DFT results

| compound | space group | case | theory | remark | principal ¹⁷O hyperfine value (smallest in size) [MHz] | principal ¹⁷O hyperfine value (middle in size) [MHz] | principal ¹⁷O hyperfine value (largest in size) [MHz] | core-polarization part of the isotropic ¹⁷O hyperfine coupling [MHz] |
|---|---|---|---|---|---|---|---|---|
| quartz (SiO₂) | P3₂21 | complex of the copper interstitial and substitutional nitrogen on the oxygen site, charge +1, spin 1/2, about C1 symmetry, nucleus: O with 2 Si at 1.67 to 1.68 Å and 1 Cu at 1.93 Å, 1.93 Å from the atom with the most spin | HSE | - | -8.70 | -8.78 | -20.4 | 2.15 |
| alpha-Al2O3 | R-3c | C on O's site, charge +3, spin 1/2, about C1 symmetry, nucleus: O with 1 C at 1.41 Å and 3 Al at 1.89 to 2.19 Å, 1.41 Å from the atom with the most spin | HSE | - | 4.99 | 6.48 | -39.0 | 10.3 |
| baddeleyite-type HfO₂ | - | complex of substitutional nitrogen on the oxygen site and substitutional aluminum on the hafnium site, charge +3, spin 1/2, on the O site with 3 Hf at a mean 2.08 Å, about C1 symmetry, nucleus: O with 1 N at 1.30 Å and 2 Hf at 2.16 to 2.38 Å, 1.3 Å from the atom with the most spin | HSE | - | 16.3 | 18.4 | -110 | 33.6 |
| InGaZnO₄ | P2/m | complex of a gallium monovacancy and substitutional tungsten on the indium site, Ga and Zn ordered in rows, charge +1, spin 1/2, on the In site with 6 O at a mean 2.19 Å, about C1 symmetry, nucleus: O with 2 Zn at 1.96 to 1.97 Å and 1 Ga at 2.15 Å, with the most spin | HSE | not fully relaxed | 79.2 | 79.5 | -307 | 110 |
| monoclinic ZrO₂ | P2₁/c | substitutional silicon on the zirconium site, charge -1, spin 1/2, about C1 symmetry, nucleus: O with 3 Zr at 2.08 to 2.14 Å, 2.83 Å from the atom with the most spin | HSE | - | -35.4 | -35.5 | -47.0 | 2.36 |